Simulation summary

crystal	case	functional	remark	intrinsic activation energy of the surface step, from the adsorbed reactant [eV]
the reaction SiHOC(CF3)(CHC(CF3)(O))* → hfac* + SiH* on Rh(100)	hfac: hexafluoroacetylacetonate	rev-vdW-DF2	this method missed its lab check	0.32
cyclo[CCCH2CH2CCHCH2CH]_ads → cyclo[CCCH2CH2CCCH2CH]_ads + H_ads at the iridium (100) surface	-	RPBE//rev-vdW-DF2	-	0.23